DFT results

Crystal & Symmetry & Case & Theory & Remark & Result \\
\hline
Li2ZnSe2 & No. 115 & - & r2SCAN+rVV10 & - & ΔHf -1.1 eV atom⁻¹ \\
NbW2Se2S3Cl & No. 6 & - & HSE06+D3 & - & V/N 18 Å³/atom \\
CsAc3SbAsTe2 & P2/m & - & r2SCAN+rVV10 & - & ΔHf -1.7 eV atom⁻¹ \\
Li4Pr2BeSiO8 & No. 111 & - & DFT-r2SCAN & - & V/N 10 Å³/atom \\
Mn3Ge(110) surface & No. 86 & slab: large & learned potential, on a structure that it relaxed and DFT didn't & - & ΔE_O* (MLFF energy and relaxation, not DFT-relaxed) -0.35 eV \\
Cu6CdAl8ThO24 & No. 200 & V_O^{0}, O-rich & DFT-r2SCAN & - & formation energy 2.6 eV \\
Sr4TcO6 & No. 167 & - & DFT-r2SCAN & - & shear modulus 57 GPa; Young's modulus 143 GPa \\
Sr21B6N20 & Pm & - & DFT-r2SCAN & - & ΔHf -1.0 eV atom⁻¹ \\
Ta4Ni3P4 & No. 6 & He_i & DFT-r2SCAN & in a cell of 22 atoms & binding energy of a single interstitial He atom -2.29 eV; effective volume of one added helium atom 4.5 Å^3 \\
Rb2Ti3InBi4 & No. 166 & - & DFT-PBEsol & - & shear modulus 10 GPa; Young's modulus 27 GPa \\
ScHf11N16 & No. 3 & - & r2SCANh & - & V/N 11 Å³/atom \\
NaLiMgGeSe4(100) surface & No. 82 & - & r2SCAN+rVV10 & - & surface energy σ 0.6 J/m² \\
CaAgTlIn & Pmma & - & DFT-r2SCAN & - & bulk modulus B 50 GPa \\
BaNiC2 & P4/mmm & - & DFT-r2SCAN & - & ΔHf -0.1 eV atom⁻¹ \\
Sc2Ni2In & No. 65 & - & DFT-PBEsol & - & ΔHf -0.6 eV atom⁻¹ \\
Ca2Rh3Ir3B4(001) surface & No. 10 & - & DFT-r2SCAN & - & surface energy σ 2.2 J/m² \\
SiTeS & I212121 & (110) surface & r2SCAN+rVV10 & - & surface energy σ 0.6 J/m² \\
Nd2PmPa3O12 & No. 70 & - & DFT-r2SCAN & - & shear modulus 74 GPa; Young's modulus 198 GPa \\
SiSeS & P21/c & - & optB86b-vdW & - & V/N 25 Å³/atom \\
ordered ZrIn0.25Ga2.75 & No. 139 & - & DFT-r2SCAN & - & magnetic moment 0.0 μB/atom \\
LaTi3NbN5(106) surface & No. 59 & - & DFT-r2SCAN & - & WF 2.4 eV \\
Rb2Hf3Te7 & No. 176 & Cu_i & r2SCAN+rVV10 & - & effective volume of one added copper atom 0.6 Å^3; net spin moment change of the simulation cell after inserting one copper atom 0.00 Bohr magnetons \\
Nb11VB23H(102) surface & No. 8 & - & DFT-r2SCAN & - & surface energy σ 2.0 J/m² \\
TaNi6Be & No. 225 & - & DFT-r2SCAN & - & crystal density 10.19 g/cm³; E_hull (compound itself excluded from the hull) 90 meV/atom; E_coh per atom 5.16 eV atom⁻¹; density of states at the Fermi energy 0.47 per eV per atom \\